DFT results

| compound | symmetry | system | experimental value | theory | remark | result |
|---|---|---|---|---|---|---|
| W2MoS6 | Cm | 2D sheet, 1L | - | LDA | - | conduction band minimum below the vacuum level 4.19 eV |
| MgZnO2 | - | (11-20)-oriented film, parent-cubic {110} orientation, with a thickness of about 8 Å | - | PBE+D3(BJ) | - | conduction band minimum below the vacuum level 3.51 eV |
| Al6AsP2Sb3 | Cm | - | - | PBE | - | atomic volume 25.7 Å³/atom |
| GaBN2 | R3m | - | - | HSE06@PBE | - | calculated Eg (direct) 4.772 eV |
| LaSe | - | (110) film, about 8 Å thick | - | PBEsol | - | DOS near EF (about ±0.2 eV) 0.637 states/eV per atom |
| wurtzite aluminum nitride | - | (11-20) surface plane, slab thickness = 4.7 Å | - | MACE-MPA-0 (machine-learned potential) | - | specific surface energy 2.23 J/m2 |
| beta-germanium nitride | - | S at the N position (site 2 of 2), 1 out of 16 | - | PBE+D3(BJ) | doubtful: it includes the strain energy of another functional's geometry | substitution energy 2.35 eV |
| ScInGeSiO7 | P1 | - | - | PBEsol | - | lattice parameter along the a axis 4.832 Å; b-axis lattice constant 5.443 Å; c-axis length 5.448 Å |
| Al4AsPSb2 | Cm | - | - | revPBE | - | electron band mass 0.37 m0 |
| ferroelectric lithium tantalate | R3c | (11-20) surface plane, slab thickness = 10.3 Å | - | PBEsol | - | VBM depth below vacuum 6.84 eV |
| W2SSe3 | P-1 | - | - | PBE0@PBE | - | calculated maximum gap around the Fermi energy 2.083 eV; calculated energy of the lowest unoccupied state relative to the highest occupied state 2.083 eV |
| SnSi2Ge3 | P3m1 | (11-20) surface plane, 6.1-Å-thick slab passivated with hydrogen | - | r2SCAN | - | conduction band minimum below the vacuum level 3.13 eV |
| manganese telluride | P6_3/mmc | - | ordered moment = 5 μB (NiAs type, for Mn) | PBE | not the ground state | DOS near EF (about ±0.4 eV) 0.785 states/eV per atom; spin polarization near the Fermi level -18.95 %; largest local magnetic moment (spin contribution) 3.654 Bohr magnetons |
| CoNiPd2 | Pmm2 | - | - | r2SCAN | doubtful: it relaxed to a cell whose proportions differ from the given one's by over 8% | DOS near EF (about ±0.4 eV) 0.987 states/eV per atom; spin polarization near the Fermi level -64.68 %; largest local magnetic moment (spin contribution) 2.115 Bohr magnetons |
| hexagonal magnesium diboride | - | neutral interstitial O atom, 24-site supercell | - | LDA | - | DOS near EF (about ±0.4 eV) 0.186 states/eV per atom |
| Mg2SnCdSe4 | P4/mmm | Cl at the Se position (next to 4 Cd and 2 Mg), with 12.5% chlorine | - | PBEsol | doubtful | DOS near EF (about ±0.4 eV) 0.169 states/eV per atom |